DFT results

| compound | space group | case | method | result |
|---|---|---|---|---|
| Nb2Se5 | I4/mmm | - | DFT-PBEsol | density 3.537 g/cm³; mean distance to the nearest neighbour 2.429 Å; lattice constant a 6.759 Å; lattice constant c 11.94 Å; mean distance from the Se site to its 2 nearest neighbours 2.448 Å |
| InN (indium mononitride) | No. 216 | -2% biaxial strain in the (001) plane | DFT-PBEsol | lowest optical phonon at the zone centre (negative if imaginary) 458.0 cm⁻¹ |